Computed values

| Crystal | Symmetry | Theory | Remark | Result |
|---|---|---|---|---|
| RbAlTi₂O₆ | C2/c, monoclinic | r2SCAN meta-GGA | - | hole effective mass at 10° from the normal to the bc plane 3.1 m_e; m_h* along b 5.8 m_e; hole effective mass m_h* at 10° from [001] 7.8 m_e |
| MnPt6In | Fm-3m | r2SCAN meta-GGA | - | V_zz at the Mn nucleus -0.30 ×10²¹ V/m²; η_Q(Mn) 0.00; magnitude of the Mn quadrupole coupling constant 2.36 MHz; max. NQR freq. (Mn) 0.708 MHz; V_zz at the In nucleus 0.00 ×10²¹ V/m² |
| Sr₂AgAu₄Ga₃ | P4̄m2, tetragonal | r2SCAN meta-GGA | - | electronic DOS at the Fermi energy 0.40 per eV per atom |
| LuRh | Pm-3m | r2SCAN meta-GGA | metallic, and in good metals electrons carry most of the heat | K/G 2.41; longitudinal wave velocity 4.10 km/s; shear-wave speed c_s 2.12 km/s; average elastic wave velocity v_m 2.37 km/s; Debye temperature 267 K; κ_min 0.66 W/(m K) |
| HgSn₃SbP | P2₁/m, monoclinic | r2SCAN+rVV10 | - | reflectance at a wavelength of 450 nm 66 %; reflectance at a wavelength of 550 nm 66 %; reflectance at a wavelength of 633 nm 65 %; reflectance at a wavelength of 650 nm 65 % |
| PmMnO₃ | Pnma, orthorhombic | r2SCAN+U | - | net moment of the non-4f electrons 4 μB per formula unit; magnetization excluding 4f moments 0.78 T |
| Bi₂CmO₄Cl | P4/mmm, tetragonal | HSE06 hybrid DFT | - | calculated E_gap 1.65 eV |
| Ba2PbB2S6 | C2/m | r2SCAN+rVV10 | - | m*_DOS (electrons) 0.54 m_e; effective density of states for electrons at T = 300 K 9.9e+18 cm^-3; energy difference between the first and second conduction bands 1.21 eV; hole effective mass 0.65 m_e; density-of-states mass m_d* for holes 1.2 m_e; N_v at 300 K 3.3e+19 cm^-3 |
| Ca₂Ni₁₆Zn | R3m, rhombohedral | r2SCAN meta-GGA | - | average Bader volume per Ca atom 12.1 Å^3; average Bader volume per Ni atom 12.6 Å^3; average Bader volume per Zn atom 11.4 Å^3 |
| Rh₂CuTe | I4/mmm, tetragonal | r2SCAN meta-GGA | - | compression modulus 180 GPa |
| BaAgB3S6 | Cc | HSE06 hybrid DFT | - | calculated E_gap 3.32 eV |
| Mn5(AsO4)3Cl | P63/m | r2SCAN+U shifted to the HSE06 gap | - | n_⊥c (λ = 589 nm) 1.89; c-axis refractive index at 589 nm 1.87 |